First-principles data

amorphous In-Ga mixed oxide with a molar In-to-Ga ratio of 1:2, O atom (bonded to 1 In and 2 Ga; 2.75 Å from the defect) at an O vacancy holding two H (charge +2; as one H on metal and a hydroxyl; the missing O was bonded to 3 Ga; nearest metals Ga at 1.8 Å, Ga at 2.3 Å, Ga at 2.7 Å, Ga at 3.0 Å and Ga at 3.0 Å) by r2SCAN meta-GGA (remark: not checked against measurements; a learned potential made the glass; without the cell's charged background, about 0.2 eV higher per unit of positive charge; with the core hole its sign may differ) => initial-state ΔBE(O 1s) vs. the O mean in the defect-free film 0.03 eV, initial-state chemical shift of the O 1s XPS binding energy from the same atom's defect-free value 0.19 eV
amorphous In-Zn mixed oxide with a molar In-to-Zn ratio of 1:2, O atom (bonded to 3 In; 2.44 Å from the defect) at interstitial H (charge -1; as a hydroxyl; nearest metals Zn at 2.3 Å, Zn at 2.4 Å, In at 2.8 Å, Zn at 3.0 Å and In at 3.0 Å) by r2SCAN meta-GGA (remark: not checked against measurements; a learned potential made the glass; it may ionize in a larger cell; metals trap two of the electrons, and in HSE06 such forms are almost never as stable as charge +1; without the cell's charged background, about 0.2 eV higher per unit of positive charge; with the core hole its sign may differ) => initial-state ΔBE(O 1s) vs. the O mean in the defect-free film -0.18 eV, initial-state chemical shift of the O 1s XPS binding energy from the same atom's defect-free value 0.30 eV
amorphous phase of In-Ga-Zn-O with 5:1:3 cation stoichiometry, O atom (bonded to 3 Zn; to 1 In and 3 Zn without the defect; 2.00 Å from the defect) at interstitial H (charge -1; as a hydroxyl; nearest metals Zn at 2.4 Å, Zn at 2.5 Å, In at 2.7 Å, In at 3.0 Å and Zn at 3.1 Å) by r2SCAN meta-GGA (remark: not checked against measurements; a learned potential made the glass; it may ionize in a larger cell; metals trap two of the electrons, and in HSE06 such forms are almost never as stable as charge +1; without the cell's charged background, about 0.2 eV higher per unit of positive charge; with the core hole its sign may differ) => initial-state ΔBE(O 1s) vs. the O mean in the defect-free film -0.45 eV, initial-state chemical shift of the O 1s XPS binding energy from the same atom's defect-free value 0.11 eV
amorphous In-Ga-Zn oxide (In:Ga:Zn = 1:3:6), O atom (bonded to 4 Zn; 3.26 Å from the defect) at an O vacancy holding one H (charge +1; as H on metal; the missing O was bonded to 1 Ga and 3 Zn; nearest metals Zn at 1.8 Å, Zn at 1.8 Å, Zn at 2.7 Å, Zn at 2.9 Å and Ga at 2.9 Å) by r2SCAN meta-GGA (remark: not checked against measurements; a learned potential made the glass; includes a lasting rearrangement of the glass; without the cell's charged background, about 0.2 eV higher per unit of positive charge; with the core hole its sign may differ) => initial-state ΔBE(O 1s) vs. the O mean in the defect-free film 0.07 eV, initial-state chemical shift of the O 1s XPS binding energy from the same atom's defect-free value 0.06 eV
InGaZnO<sub>4</sub> quenched into the amorphous state at 3 K ps⁻¹, O atom (bonded to 3 In and 1 Zn; 3.22 Å from the defect) at an O vacancy holding one H (charge +1; as H on metal; the missing O was bonded to 1 In, 1 Ga and 1 Zn; nearest metals Ga at 1.9 Å, Zn at 1.9 Å, In at 2.2 Å, Ga at 3.5 Å and Ga at 3.5 Å) by r2SCAN meta-GGA (remark: not checked against measurements; a learned potential made the glass; without the cell's charged background, about 0.2 eV higher per unit of positive charge; with the core hole its sign may differ) => initial-state ΔBE(O 1s) vs. the O mean in the defect-free film 0.02 eV, initial-state chemical shift of the O 1s XPS binding energy from the same atom's defect-free value 0.00 eV
amorphous In-Ga-Zn oxide (In:Ga:Zn = 1:3:2), O atom (bonded to 2 Ga and 1 Zn; 3.00 Å from the defect) at an O vacancy with one H 2.6 Å away (charge -1; as H on metal; the missing O was bonded to 1 Ga and 3 Zn; the metals nearest to the vacant site are Ga at 1.5 Å, Zn at 1.7 Å, Zn at 1.8 Å, Zn at 3.0 Å and Ga at 3.3 Å) by r2SCAN meta-GGA (remark: not checked against measurements; a learned potential made the glass; metals trap two of the electrons, and in HSE06 such forms are almost never as stable as charge +1; without the cell's charged background, about 0.2 eV higher per unit of positive charge; with the core hole its sign may differ) => initial-state ΔBE(O 1s) vs. the O mean in the defect-free film -0.50 eV, initial-state chemical shift of the O 1s XPS binding energy from the same atom's defect-free value 0.10 eV
amorphous phase of In-Ga-Zn-O with 3:1:2 cation stoichiometry, O atom (bonded to 1 In and 2 Ga; 2.68 Å from the defect) at an O vacancy with one H 2.8 Å away (charge -1; as H on metal; the missing O was bonded to 2 In, 1 Ga and 1 Zn; the metals nearest to the vacant site are In at 1.5 Å, In at 2.1 Å, Zn at 2.2 Å, Ga at 2.2 Å and Ga at 3.4 Å) by r2SCAN meta-GGA (remark: not checked against measurements; a learned potential made the glass; metals trap two of the electrons, and in HSE06 such forms are almost never as stable as charge +1; without the cell's charged background, about 0.2 eV higher per unit of positive charge; with the core hole its sign may differ) => initial-state ΔBE(O 1s) vs. the O mean in the defect-free film 0.33 eV, initial-state chemical shift of the O 1s XPS binding energy from the same atom's defect-free value 0.26 eV
amorphous In<sub>2</sub>O<sub>3</sub>, O atom (bonded to 4 In; 2.75 Å from the defect) at an O vacancy with one H 2.5 Å away (charge -1; as H on metal; the missing O was bonded to 3 In; the metals nearest to the vacant site are In at 1.7 Å, In at 2.0 Å, In at 2.5 Å, In at 3.3 Å and In at 4.0 Å) by r2SCAN meta-GGA (remark: not checked against measurements; a learned potential made the glass; it may ionize in a larger cell; metals trap two of the electrons, and in HSE06 such forms are almost never as stable as charge +1; without the cell's charged background, about 0.2 eV higher per unit of positive charge; with the core hole its sign may differ) => initial-state ΔBE(O 1s) vs. the O mean in the defect-free film -0.01 eV, initial-state chemical shift of the O 1s XPS binding energy from the same atom's defect-free value 0.35 eV